[PBEsol] In1 Li1 P1 (space group P-3m1) (remark: doubtful): mean electronic relative permittivity = 10.35, mean lattice thermal conductivity at 300 K = 7.576 W/(m K), lattice thermal conductivity across the c axis at 300 K = 7.629 W/(m K), lattice thermal conductivity along the c axis at 300 K = 7.468 W/(m K), mean lattice thermal conductivity at 300 K with a single isotope of each element = 7.594 W/(m K), long-wavelength refractive index (mean over directions) = 3.217
[SOGGA] Ba2LaAsO6 (space group Fm-3m): shear modulus (Hill average) = 62.94 GPa, Young's modulus (Hill average) = 164.5 GPa, elastic constant C11 = 271.0 GPa, elastic constant C12 = 77.35 GPa, elastic constant C44 = 46.85 GPa
[PBEsol] Nb1 Ni2 Ti1 Zn2 (space group P-3m1) (remark: without LO-TO splitting): top optical phonon = 319 cm-1
[r2SCAN] Fe2 Ga2 S5 (space group P-3m1), uniaxial strain ε = +2.4% along [11-20] (remark: not the ground state): largest spin moment on one atom = 3.556 μB
[PBEsol] ordered Ga0.4Al0.6N (space group R3m): elastic constant C13 = 84.38 GPa, elastic constant C33 = 420.0 GPa, elastic constant C44 = 97.39 GPa, Poisson's ratio (Hill average) = 0.258, Vickers hardness (empirical estimate) = 17.12 GPa, longitudinal speed of sound in a polycrystal = 8.842 km/s
[r2SCAN] ZnCd3S2Se2 (space group R3m): density = 6.308 g/cm³, mean distance to the nearest neighbour = 2.713 Å, lattice constant a = 3.866 Å, lattice constant c = 38.11 Å, mean distance from the Zn site to its 6 nearest neighbours = 2.647 Å
[r2SCAN] Hf1 O1 Zr1 (space group P3m1), [0001]–[1-100] shear strain: +1.2%: phonon-limited resistivity at 300 K = 23.6 μΩ cm
[MS-B86bl] Mo1 O6 Ti1 V2 (space group R3), +1.2% biaxial strain parallel to (11-20) (remark: doubtful): largest spin moment on one atom = 1.967 μB
[HSE06] Ga1 In1 La1 (space group P3m1): elastic constant C13 = 33.65 GPa, elastic constant C33 = 77.45 GPa, elastic constant C44 = 48.73 GPa, Poisson's ratio (Hill average) = 0.198, longitudinal speed of sound in a polycrystal = 4.256 km/s, transverse speed of sound in a polycrystal = 2.610 km/s
[PBEsol] Mg3 Te7 Zn4 (space group R3m): lowest optical phonon at the zone centre (negative if imaginary) = 17.95 cm⁻¹, mean electronic relative permittivity = 7.500, long-wavelength refractive index (mean over directions) = 2.739
[PBEsol+DMFT] CrB-type VB (space group Cmcm), +2.4% biaxial strain in the (100) plane, other dimensions held: calculated band gap = 0.00 eV; vs measured: unstrained VB (Cmcm): band gap = 0 eV (metallic, no gap)
[SCAN] CaF2-type cobalt disilicide: energy of formation = -0.42 eV/atom; vs measured: formation enthalpy = -24.6 kcal/mol (298 K)
[PBEsol+D3(BJ)] O6 S1 Si1 Sr1 (space group P312): volume = 10.9 Å³/atom
[LDA] ordered BeSe0.25Te0.75 (space group P-4m2), pressure: 2 GPa: calculated smallest direct gap = 1.624 eV
[r2SCAN] I4 Li2 Mg1 (space group C2/m): lowest optical phonon at the zone centre (negative if imaginary) = 33.64 cm⁻¹
[MACE-MPA-0 (machine-learned potential)] Mg1 Pt2 Sn1 (space group I4/mmm) (remark: doubtful: it relaxed to a cell whose proportions differ from the given one's by over 8%): shear modulus (Hill average) = 27.19 GPa, Young's modulus (Hill average) = 75.90 GPa, elastic constant C11 = 164.1 GPa, elastic constant C12 = 90.63 GPa, elastic constant C13 = 97.26 GPa, elastic constant C33 = 204.0 GPa
[PBEsol] Ag3 F7 Ti1 (space group R3m), uniaxial strain ε = +2% along [11-20]: energy relative to the unstrained cell = 0.525 meV/atom, uniaxial stress, positive in tension = 0.642 GPa
[r2SCAN] Cu10 In1 Sn1 (space group C2/m): volume = 13.1 Å³/atom
[HSE06] Ag1 Cu1 Ga2 S1 Te3 (space group Cm), +3% biaxial (001) strain at constant perpendicular cell length: calculated smallest direct gap = 0.388 eV
[HSE06] Ca2 F8 Sn1 (space group C2/m): mean distance from the Ca site to its 8 nearest neighbours = 2.413 Å
[PBEsol] In2 Pb1 Rb2 Sn1 (space group P4mm), [001]–[110] shear strain: +3.6%: lowest optical phonon at the zone centre (negative if imaginary) = 32.38 cm⁻¹
[r2SCAN+D3(BJ)-ATM] Ag2AlF5 (space group Immm): volume = 12.8 Å³/atom
[PET-OMat-S (machine-learned potential)] Pt1 Sr2 Zn1 (space group R3m) (remark: without LO-TO splitting): top optical phonon = 184 cm-1
[r2SCAN] Na1 S2 Sc1 (space group R-3m), keeping the NaAlS2 lattice: mean distance to the nearest neighbour = 2.574 Å, mean distance from the Sc site to its 6 nearest neighbours = 2.526 Å